compound & space group & system & theory & calculated band gap [eV] \\
\hline
Ge2As2Te5 & P-3m1 & -2.4% biaxial strain in the (0001) plane & HSE06@PBE & 0.28 \\
Li2NiIn & F-43m & - & PW91 & 0.00 \\